Computed values

Formula, Symmetry, Method, Mean nearest-neighbour (NN) distance of molybdenum for a coordination number of 2 [Å]
monoclinic ReMo3S4Te4, "Pm, #6", PBE+D3(BJ), 2.407